DFT results

alpha-niobium subcarbide in Pnma
functional: r²SCAN
heat of formation: -0.64 eV/atom
experiment: Nb2C (Mo2C type, hexagonal, P63/mmc): formation enthalpy -190 kJ/mol (298 K)